Calculated properties

rock-salt ZnS [Fm-3m] / r²SCAN with the gap of HSE06, with independent particles / optical constant k of the film at 633 nm: 0.00 / film n at 633 nm: 2.97